Calculated properties

formula  symmetry  case  functional  remark  net spin moment of the cell [μB]  largest spin moment on one atom [μB]
RbMg₄ScAs₄  P2/m  neutral native scandium interstitial, 30-atom simulation cell  HSEsol  doubtful  0.500  0.123
Al₇P₂As₅  R3m  substitutional magnesium on the aluminum site (site 7 of 7), on 1 of 28 sublattice sites  r2SCAN meta-GGA  doubtful: the moment doesn't fit the electron count, so bands are partly filled on this k-mesh  0.556  0.071